Calculations on the band of the bend of OH bonded to Si (mixed with the rock of CH2 bonded to C and N; rock of CH3 bonded to C; the 2nd highest in wavenumber of 3 such; 2 modes per cell) at the reacting site after the step O-H* + Hf(NEtMe)4 → O-Hf(NEtMe)3* + HNEtMe on amorphous SiO₂ with 4.1 OH/nm² (supercell cross-section 1.5 nm²) with r2SCAN+rVV10 (remark: such values missed their lab check in r2SCAN+rVV10; one small patch, and a learned potential made the glass; the product may have lower forms) yield a lowest harmonic frequency in the band of 1160 1/cm and a ν̃_harm of the band's highest-wavenumber component of 1168 1/cm.